Within DFT-HSE06, Sr4PtPd5P6 (Immm) is found to have a density of states within about 0.4 eV of the Fermi level of 0.251 states/eV per atom.

GaBa₅ (P4/mmm) was studied in WC, where its density of states within about 0.4 eV of the Fermi level equals 1.371 states/eV per atom.